Computed values

Compound & Method & Remark & Result \\
\hline
conversion of the ring substituent C(CH2)(CH3) to C(CH)(CH3) in adsorbed cyclo[C(C(CH2)(CH3))CHCHC(CH2)CHCH], with release of H* onto Ru(0001) & r²SCAN+rVV10//rev-vdW-DF2 & the same calculation in rev-vdW-DF2 missed its lab check & transition-state energy relative to the adsorbed reactant 0.52 eV \\
the reaction CH3CCH* → CH3CC* + H* on Mo(110) & r²SCAN+rVV10//rev-vdW-DF2 & the same calculation in rev-vdW-DF2 missed its lab check & transition-state energy relative to the adsorbed reactant 1.10 eV; apparent activation barrier, referenced to the gas-phase reactant -3.25 eV \\